Q: What does r²SCAN give for Zn3Co (I4/mmm, no. 139) (remark: doubtful: a missing or small moment may come from starting with too little spin, or none)?
A: The average DOS within approximately ±0.2 eV of the Fermi level is 0.535 states/eV per atom and the Fermi velocity averaged over the Fermi surface is 3.706 10⁵ m/s.

Q: What does HSE give for Rb4SSe (P4/mmm) (+0.5% biaxial strain in the (001) plane)?
A: The calculated band gap is 2.78 eV.